Calculated properties

compound & space group & system & theory & remark & ΔE$_{f}$ [eV] \\
\hline
CuInTe$_{2}$ & R3m, rhombohedral & neutral In-site vacancy (V$_{In}$), 28-atom cell, from the pure elements & r2SCAN meta-GGA & - & 1.25 \\
Ta3WS6Te2 & P1 & neutral S vacancy (site 5 of 6), 24-atom cell, from the pure elements & rVV10 & - & 3.60 \\
MgZn$_{3}$SSe$_{3}$ & Cm, monoclinic & neutral Mg on the Zn site (Mg$_{Zn}$) (site 1 of 3), 32-atom cell, from the pure elements & TM & doubtful: it includes the strain energy of another functional's geometry & -1.29 \\
CdAt$_{3}$ & C2, monoclinic & neutral At-site vacancy (V$_{At}$) (site 1 of 4), 32-atom cell, Cd-rich & r2SCAN+D3(BJ) & doubtful: it includes the strain energy of another functional's geometry & 1.64 \\
In4Al3P3As4 & P1 & neutral P vacancy (site 3 of 3), 42-atom cell, from the pure elements & r2SCAN meta-GGA & doubtful & 3.03 \\
ZrNi12 & I4/mmm & neutral Ni vacancy (12-fold site), 26-atom cell, Zr-rich & r2SCAN meta-GGA & - & 1.24 \\
Hf$_{3}$Fe$_{2}$Ni & P4/mmm, tetragonal & neutral Hf-site vacancy (V$_{Hf}$) (next to 8 Fe), 24-atom cell, from the pure elements & r2SCAN-L & doubtful: it includes the strain energy of another functional's geometry & 3.65 \\
Ta$_{2}$WMo & F$\bar{4}$3m, cubic & neutral Mo-site vacancy (V$_{Mo}$), 32-atom cell, from the pure elements & r2SCAN meta-GGA & - & 4.60 \\
Nb$_{7}$Rh & R$\bar{3}$m, rhombohedral & neutral Nb-site vacancy (V$_{Nb}$) (site 1 of 3), 32-atom cell, Rh-rich & r2SCAN+SOC & doubtful: it includes the strain energy of another functional's geometry & 3.27 \\
Ti$_{2}$RuPt$_{5}$ & Pbam, orthorhombic & neutral Pt on the Ru site (Pt$_{Ru}$), 32-atom cell, from the pure elements & HSE06 hybrid DFT & doubtful: it includes the strain energy of another functional's geometry & -0.61 \\
CuInAl$_{4}$O$_{8}$ & F$\bar{4}$3m, cubic & neutral Al-site vacancy (V$_{Al}$), 28-atom cell, from the pure elements & HSE06 hybrid DFT & doubtful: it includes the strain energy of another functional's geometry & 8.34 \\
MgIn$_{2}$Se$_{4}$ & P$\bar{4}$2m, tetragonal & neutral O at an interstitial site (O$_{i}$), 28-atom cell, from the pure elements & DFT (PBEsol) & - & -0.71 \\
Na$_{2}$Li$_{2}$IrO$_{4}$ & C2/m, monoclinic & neutral O-site vacancy (V$_{O}$) (3-fold site), 27-atom cell, from the pure elements & r2SCAN+rVV10 & doubtful: it includes the strain energy of another functional's geometry & 3.80 \\
Mo2S3Se & Pmc21 & neutral Se-on-S antisite (site 2 of 3), 24-atom cell, from the pure elements & rVV10 & - & 0.59 \\
MgIrZn$_{2}$O$_{6}$ & R3, rhombohedral & neutral Ir-site vacancy (V$_{Ir}$), 40-atom cell, from the pure elements & HSE06 hybrid DFT & doubtful: it includes the strain energy of another functional's geometry & 9.41 \\
Rb$_{2}$ZnGe & Cmcm, orthorhombic & neutral Zn on the Ge site (Zn$_{Ge}$), 32-atom cell, from the pure elements & HSE06 hybrid DFT & doubtful: it includes the strain energy of another functional's geometry & 1.67 \\
Nb1 O8 Ru2 W1 & Pmmm, orthorhombic & neutral Ru vacancy (site 1 of 2), 36 atoms per supercell, pure elements as reference & r2SCAN meta-GGA & - & 0.33 \\
Ni$_{2}$VPO$_{7}$ & Cm, monoclinic & neutral Ni-site vacancy (v$_{Ni}$), 33-atom cell, from the pure elements & r2SCAN+rVV10 & - & 3.59 \\
Fr2AsCl5 & I4mm & neutral Fr vacancy, 32-atom cell, from the pure elements & r2SCAN meta-GGA & - & 5.12 \\
FeCl$_{4}$ & Cmmm, orthorhombic & neutral Fe-site vacancy (V$_{Fe}$), 40-atom cell, Fe-rich & rVV10 & - & 4.23 \\
Pt3ZrTeSe7 & P3m1 & neutral Te-on-Se antisite (site 6 of 7), 36-atom cell, from the pure elements & HSE06+D3(BJ) & doubtful: it includes the strain energy of another functional's geometry & 0.67 \\
La10Ge3As3 & P31m & neutral La vacancy (next to 3 As, 3 Ge and 8 La), 48-atom cell, from the pure elements & r2SCAN meta-GGA & - & 1.19 \\
Nb$_{6}$C$_{3}$N & R3, rhombohedral & neutral C on the N site (C$_{N}$), 40-atom cell, from the pure elements & HSE06 hybrid DFT & doubtful: it includes the strain energy of another functional's geometry & 1.13 \\
Mg$_{3}$Hf$_{3}$Zr & P6$_{3}$/m, hexagonal & neutral Zr on the Mg site (Zr$_{Mg}$), 28-atom cell, from the pure elements & r2SCAN meta-GGA & - & -0.07 \\
ZrCu$_{6}$Ga$_{6}$ & C2/m, monoclinic & neutral Ga-site vacancy (V$_{Ga}$) (site 3 of 3), 26-atom cell, from the pure elements & DFT (PBEsol) & - & 1.77 \\
ZrTi2VN4 & F222 & neutral Zr vacancy, 32-atom cell, from the pure elements & r2SCAN+rVV10 & doubtful: it includes the strain energy of another functional's geometry & 3.87 \\
PtCu$_{6}$Zn & P4/mmm, tetragonal & neutral Zn-site vacancy (V$_{Zn}$), 32-atom cell, from the pure elements & DFT-LDA & doubtful: it includes the strain energy of another functional's geometry & 2.57 \\
YScO$_{2}$ & R$\bar{3}$m, rhombohedral & neutral Sc-site vacancy (V$_{Sc}$), 28-atom cell, from the pure elements & DFT-LDA & doubtful: it includes the strain energy of another functional's geometry & 2.97 \\
V3Mn2Co & P4/mmm & neutral Mn-on-Co antisite, 24-atom cell, from the pure elements & MACE-MPA-0 (machine-learned potential) & - & -0.55 \\
TiVAl$_{2}$ & I4/mmm, tetragonal & neutral Ti on the vanadium site (Ti$_{V}$), 36-atom cell, from the pure elements & SCAN+rVV10 & doubtful: it includes the strain energy of another functional's geometry & -0.28 \\
Hf$_{2}$ZrNbN$_{4}$ & I$\bar{4}$m2, tetragonal & neutral N-site vacancy (V$_{N}$) (next to 3 Hf, 1 Nb and 2 Zr), 32-atom cell, from the pure elements & HSE06 hybrid DFT & doubtful: it includes the strain energy of another functional's geometry & 2.84 \\
SnZrCl$_{6}$ & R$\bar{3}$, rhombohedral & neutral Sn-site vacancy (V$_{Sn}$), 32-atom cell, from the pure elements & DFT-LDA & doubtful: it includes the strain energy of another functional's geometry & 3.56 \\